Simulation summary

formula, case, functional, breaking Rh-O bond distance at the TS [Å], "magnitude of the imaginary vibrational wavenumber at the saddle point, slab kept rigid [cm^-1]", net charge on the adsorbate at the saddle point (Bader partitioning) [e], "ZPE correction to Ea,fwd [eV]"
reaction Rh(acac)(CO)2* → Rh(CO)2* + acac* on Rh(111) precovered with 3.8 NH per nm², "1.57 nm² cell, acac: acetylacetonate", rev-vdW-DF2, 2.67, 50, -0.72, -0.06